formula & system & functional & remark & result \\
\hline
a-InGaZnO$_4$ with interstitial F & charge -1, as a fluoride ion, with F bonded to Ga at 2.02 Å, In at 2.22 Å, Zn at 2.29 Å & DFT-r2SCAN & a learned potential made the glass & wavenumber of the highest harmonic normal mode of the defect in a frozen host 352 cm⁻¹; q$_{Bader}$ of that F -0.81 e \\
substitutional Cl at the O site in a-InGaZnO with In:Ga:Zn = 1:4:1 & charge +1, as a chloride ion, with Cl bonded to Zn at 2.35 Å, Ga at 2.38 Å, In at 2.50 Å & DFT-r2SCAN & a learned potential made the glass & wavenumber of the highest harmonic normal mode of the defect in a frozen host 294 cm⁻¹; q$_{Bader}$ of that Cl -0.61 e \\
interstitial Cl in amorphous In-Zn oxide (In:Zn = 1:2) & charge -1, as a chloride ion, with Cl bonded to In at 2.64 Å, Zn at 2.82 Å, In at 2.89 Å & DFT-r2SCAN & a learned potential made the glass & wavenumber of the highest harmonic normal mode of the defect in a frozen host 242 cm⁻¹; q$_{Bader}$ of that Cl -0.71 e \\
F on O's site in amorphous In-Ga-Zn oxide (In:Ga:Zn = 1:2:1) & charge +1, as a fluoride ion, with F bonded to In at 2.12 Å, In at 2.20 Å, In at 2.47 Å & DFT-r2SCAN & a learned potential made the glass & wavenumber of the highest harmonic normal mode of the defect in a frozen host 442 cm⁻¹; q$_{Bader}$ of that F -0.79 e \\